{"compound": "Sr3VPO8", "space_group": "R3m", "method": "HSE06", "formation energy from the elements [eV atom⁻¹]": -2.98}
{"compound": "monoclinic GaIn₃S₄Te₂", "space_group": "Cm", "method": "r2SCAN", "formation energy from the elements [eV atom⁻¹]": -0.59}
{"compound": "monoclinic AgCuLa₂Cd₂P₄", "space_group": "Cm", "method": "PBEsol", "formation energy from the elements [eV atom⁻¹]": -0.72}
{"compound": "monoclinic AlAgSTe", "space_group": "Cc", "method": "r²SCAN+D3(BJ)+SOC", "formation energy from the elements [eV atom⁻¹]": -0.64}
{"compound": "rhombohedral W₂MoB₆", "space_group": "R3̄m", "method": "PBEsol", "formation energy from the elements [eV atom⁻¹]": -0.21}
{"compound": "orthorhombic In₃Co₄Ge", "space_group": "Pmmm", "method": "PBEsol", "formation energy from the elements [eV atom⁻¹]": 0.04}
{"compound": "hexagonal Pd₃Ru₃Ge₂Si", "space_group": "P6̄", "method": "PBEsol", "formation energy from the elements [eV atom⁻¹]": -0.25}
{"compound": "tetragonal BiK₂O₃F", "space_group": "I4mm", "method": "r2SCAN", "formation energy from the elements [eV atom⁻¹]": -1.67}
{"compound": "orthorhombic SnHfTi₂", "space_group": "Cmcm", "method": "PBEsol", "formation energy from the elements [eV atom⁻¹]": -0.36}
{"compound": "orthorhombic ordered In₀.₂Al₀.₈N", "space_group": "Imm2", "method": "LDA", "formation energy from the elements [eV atom⁻¹]": -1.42}
{"compound": "Pb2Sn2HgSe5", "space_group": "Cm", "method": "HSE06", "formation energy from the elements [eV atom⁻¹]": -0.44}
{"compound": "MgVO3", "space_group": "Cmcm", "method": "r2SCAN", "formation energy from the elements [eV atom⁻¹]": -2.81}
{"compound": "La2PtPd", "space_group": "Fm-3m", "method": "PBEsol", "formation energy from the elements [eV atom⁻¹]": -0.86}
{"compound": "Pb4HgZnTe6", "space_group": "P3m1", "method": "SevenNet-l3i5 (machine-learned potential)", "formation energy from the elements [eV atom⁻¹]": -0.26}
{"compound": "Na2InBiI6", "space_group": "R3", "method": "PET-OMAD-S (machine-learned potential)", "formation energy from the elements [eV atom⁻¹]": -0.89}
{"compound": "orthorhombic LiNaK₂TeSe", "space_group": "I2₁2₁2₁", "method": "r²SCAN+D4", "remark": "doubtful: it includes the strain energy of another functional's geometry", "formation energy from the elements [eV atom⁻¹]": -1.25}
{"compound": "monoclinic CaK₂IBr₃", "space_group": "Cm", "method": "optB86b-vdW", "remark": "doubtful: it includes the strain energy of another functional's geometry", "formation energy from the elements [eV atom⁻¹]": -2.10}
{"compound": "triclinic Cd₃ZnBe₂Te₆", "space_group": "P1", "method": "SevenNet-0 (machine-learned potential)", "formation energy from the elements [eV atom⁻¹]": -0.43}
{"compound": "orthorhombic V₆PbBa₂O₁₈", "space_group": "C222", "method": "r2SCAN", "formation energy from the elements [eV atom⁻¹]": -2.66}
{"compound": "Heusler InCu₂Y", "space_group": "Fm3̄m", "method": "r2SCAN", "formation energy from the elements [eV atom⁻¹]": -0.39}
{"compound": "cubic perovskite NbBaO₃", "method": "r2SCAN", "formation energy from the elements [eV atom⁻¹]": -3.17}
{"compound": "trigonal RuOsCaO₆", "space_group": "P312", "method": "PBEsol", "remark": "doubtful", "formation energy from the elements [eV atom⁻¹]": -1.54}
{"compound": "orthorhombic Sn₂CdPb₃S₆", "space_group": "Amm2", "method": "rSCAN", "remark": "doubtful: it includes the strain energy of another functional's geometry", "formation energy from the elements [eV atom⁻¹]": -0.57}
{"compound": "trigonal Ti₃HfGe₂C₆", "space_group": "P3m1", "method": "HSE06", "remark": "doubtful: it includes the strain energy of another functional's geometry", "formation energy from the elements [eV atom⁻¹]": -0.02}